Simulation summary

According to PBEsol, indium diffusion in bulk face-centered cubic copper (remark: the same calculation in r2SCAN missed its lab check) has an Arrhenius activation energy for diffusion, including any point-defect formation term of 1.79 eV. At the r²SCAN level, O diffusion along the Σ9 (114)[1-10] symmetric tilt grain boundary in bcc Mo (remark: this method missed its lab check) shows a diffusion activation energy along [1-10], including any defect formation of 0.89 eV and a diffusion activation energy along [22-1], including any defect formation of 2.39 eV.